First-principles data

HSE06 hybrid DFT gives trigonal Zr2Mo (#164) (on the lattice of Ta2Mo) a DOS within ~0.2 eV of EF of 1.027 states/eV per atom. PET-MAD-S 1.6 (machine-learned potential) predicts that trigonal Li2SrCaAs2 (#164) has an elastic constant C44 of 36.93 GPa, a Poisson's ratio (Hill) of 0.175, a polycrystalline longitudinal elastic wave velocity vl of 5.045 km s⁻¹, a transverse acoustic velocity vT in polycrystalline form of 3.167 km s⁻¹ and a θD from elastic constants of 369.5 K. DFT (PBEsol) gives monoclinic Cd3Sn3Se2Te4 (#12) a B0 of 53 GPa. LAK gives tetragonal Sc2HfVO (#123) (on the lattice of Sc2HfNbO) a total magnetic moment per atom of 0.28 μB per atom. r2SCAN+D3(BJ) gives 1T-zirconium ditelluride (+3% uniaxial strain along [1-100]) a cell volume per atom of 31.3 Å³/atom. DFT (PBEsol) gives tetragonal MgBeGe2Sb4 (#82) a cell volume per atom of 27.9 Å³/atom. HSE06 hybrid DFT predicts that orthorhombic VWCN (#31) (on the lattice of NbWCN) has a DOS within ~0.2 eV of EF of 0.076 states/eV per atom. HSE06 hybrid DFT gives Pt4Cu3 (R3) a cell volume per atom of 13.9 Å³/atom. r2SCAN meta-GGA gives monoclinic Ge2BiSbSe5 (#8) an average distance from the Ge site to its 6 nearest neighbors of 2.905 Å. HSE06 hybrid DFT predicts that Ca2SF2 (I4/mmm) has a cell volume per atom of 16.6 Å³/atom. DFT (PBEsol) predicts that Ti3Mo3SnGe (R3) has an enthalpy of formation of -0.34 eV per atom. PET-OMat-S (machine-learned potential) gives orthorhombic HfV2Al2In2 (#44) an isotropic shear modulus μ (Hill approximation) of 63.34 GPa, an E_Hill of 159.6 GPa, a Γ-point frequency of the computational cell's topmost phonon branch of 339.1 cm-1, a mixing enthalpy with respect to I4/mmm HfV2In4 and I4/mmm HfV2Al4 of 40.49 meV/atom, a Poisson's ratio (Hill) of 0.260 and a polycrystalline longitudinal elastic wave velocity vl of 5.095 km s⁻¹. HSE06+D3 predicts that monoclinic antimony sulfobromide (SbSBr) (#12) (at 2 GPa) has a distance from sulfur to the furthest atom in its first coordination sphere of 2.618 Å and a ΔV/V of -9.767 %. DFT (PBEsol) gives orthorhombic In2Al2NP3 (#38) (-4.5% biaxial strain in the (001) plane, other dimensions held) a calculated band gap Eg of 0.00 eV. revTPSS gives trigonal ordered Hf0.5Zr1.5In (#164) (remark: doubtful: it includes the strain energy of another functional's geometry) an enthalpy of formation of -0.28 eV per atom. PBEsol+D3(BJ) gives Rb2CdSnBr6 (R3) a calculated lowest direct band-gap energy E_dir of 2.071 eV. mBEEF predicts that CaLaAu2 (Fm-3m) has an enthalpy of formation of -0.93 eV per atom. PET-MAD-S 1.6 (machine-learned potential) predicts that orthorhombic ScIn2AlN4 (#65) (-1% uniaxial strain along [001]) has an E_strain of 1.165 meV/atom and a uniaxial stress (tension positive) of -3.405 GPa. SOGGA predicts that γ′-trinickel aluminide (#221) (+3.6% biaxial strain in the (110) plane, other dimensions held) (remark: without LO-TO splitting) has a top zone-centre optical mode of 325 cm-1. DD-r2SCANH gives orthorhombic rubidium hydrogen sulfide (RbHS) (#63) (at 3 GPa, started as Cmcm) a calculated band gap Eg of 6.00 eV. MACE-MPA-0 (machine-learned potential) predicts that monoclinic Y2SbSe (#12) has a cell volume per atom of 27.2 Å³/atom. r2SCAN meta-GGA gives tetragonal ordered Mg0.2Cd0.8O (#87) (+1% biaxial strain in the (100) plane) a cell volume per atom of 12.5 Å³/atom. MACE-MPA-0 (machine-learned potential) gives orthorhombic Mg4Sc4CoNi (#65) an isotropic shear modulus μ (Hill approximation) of 28.85 GPa, an E_Hill of 73.68 GPa, a Γ-point frequency of the computational cell's topmost phonon branch of 238.8 cm-1, a mixing enthalpy with respect to I4/mmm Mg2Sc2Co and I4/mmm Mg2Sc2Ni of 3.351 meV/atom, a Poisson's ratio (Hill) of 0.277 and a polycrystalline longitudinal elastic wave velocity vl of 5.385 km s⁻¹. DFT-LDA gives CsScTe2 (P63/mmc) an effective mass of electrons of 0.49 mₑ.